- AgSe3 in Im-3m: PBEsol atomic volume 20 Å^3/atom
- ScInAl2O6 in R3: PBE bulk modulus B 174 GPa
- trigonal Ge2ScGaTe5 in P3m1: rVV10 D_calc 5.606 g/cm³, average nearest-neighbor distance ⟨d_NN⟩ 2.864 Å, length of lattice vector a 4.166 Å, c lattice constant 17.70 Å, average bond length from Ga to its 3 closest atoms 2.743 Å, average bond length from Sc to its 3 closest atoms 2.917 Å
- orthorhombic SnPbSTe in Pmmn, (100) face, t_film = 4.4 Å: PBE CBM depth below vacuum 3.5 eV
- NaLiNb2O6 in R3: r²SCAN0 calculated largest eigenvalue gap in the neighborhood of the Fermi level 5.816 eV, calculated HOMO-LUMO gap 5.816 eV
- monoclinic Ni2GeSi in P21, (100) face, t_film = 4.7 Å: r²SCAN+rVV10 (remark: doubtful: it includes the strain energy of another functional's geometry) surface energy γ 1.0 J m⁻²
- tetragonal intermetallic TiCu2Al in P4mm, (110) face, t_film = 6.2 Å: PBEsol N(E) within ~0.2 eV of E_F 0.792 states/eV per atom
- Ta2NbCN2 in Amm2: PBE length of lattice vector a 2.927 Å, b lattice parameter 9.222 Å, c lattice constant 5.222 Å, D_calc 11.66 g/cm³, average nearest-neighbor distance ⟨d_NN⟩ 2.106 Å, shortest interatomic distance 2.060 Å